gaseous ScCl3(CO)⁺, doublet, cation of: carbonyltrichloroscandium
functional: ωB97X-D3(BJ)
maximum Hirshfeld spin population ρ_s(Cl): 0.50
Hirshfeld spin population of the CO ligand: 0.00

gaseous TiCl3(OtBu)⁻, doublet, anion of: (tert-butoxo)trichlorotitanium
functional: ωB97X-D3(BJ)
maximum Hirshfeld spin population ρ_s(Cl): 0.04
Hirshfeld α − β electron population of the tBuO ligand: 0.01

gaseous MoCl5(NCO)⁻, doublet, anion of: pentachloro(isocyanato)molybdenum
functional: ωB97X-D3(BJ)
maximum Hirshfeld spin population ρ_s(Cl): 0.06
Hirshfeld spin population on the isocyanato ligand: -0.01

gaseous MoCl4(NEt2), name: tetrachloro(diethylamido)molybdenum
functional: ωB97X-D3(BJ)
maximum Hirshfeld spin population ρ_s(Cl): 0.07
spin population on the NEt₂ group from Hirshfeld partitioning: -0.06

gaseous TaCl4I⁻, doublet, anion of: tetrachloroiodotantalum
functional: ωB97X-D3(BJ)
maximum Hirshfeld spin population ρ_s(Cl): 0.06
Hirshfeld atomic spin population of iodine: 0.06

gaseous SiCl3(OAc)⁻, doublet, anion of: (acetato)trichlorosilane
functional: ωB97X-D3(BJ)
maximum Hirshfeld spin population ρ_s(Cl): 0.02
Hirshfeld spin population on the acetato ligand: 0.94

gaseous GeCl4(PMe3)⁻, doublet, anion of: tetrachloro(trimethylphosphine)germanium
functional: ωB97X-D3(BJ)
maximum Hirshfeld spin population ρ_s(Cl): 0.15
spin population on PMe₃ (Hirshfeld): 0.15

gaseous SnCl3(OSiH3)⁺, doublet, cation of: trichloro(siloxo)tin
functional: ωB97X-D3(BJ)
remark: the ion is at best metastable
maximum Hirshfeld spin population ρ_s(Cl): 0.01
Hirshfeld spin population on the siloxo ligand: 0.98

gaseous MoCl4(OEt), name: tetrachloro(ethoxo)molybdenum
functional: ωB97X-D3(BJ)
maximum Hirshfeld spin population ρ_s(Cl): 0.07
Hirshfeld spin population ρ_s(OEt): -0.02

gaseous GeCl3(OAc)⁺, doublet, cation of: (acetato)trichlorogermane
functional: ωB97X-D3(BJ)
maximum Hirshfeld spin population ρ_s(Cl): 0.19
Hirshfeld spin population on the acetato ligand: 0.80

gaseous MoCl4(PMe3)2⁺, doublet, cation of: tetrachlorobis(trimethylphosphine)molybdenum
functional: ωB97X-D3(BJ)
maximum Hirshfeld spin population ρ_s(Cl): 0.05
Hirshfeld spin population on each trimethylphosphine ligand: -0.01

gaseous SbCl2I⁻, doublet, anion of: dichloroiodoantimony
functional: ωB97X-D3(BJ)
maximum Hirshfeld spin population ρ_s(Cl): 0.07
Hirshfeld atomic spin population of iodine: 0.06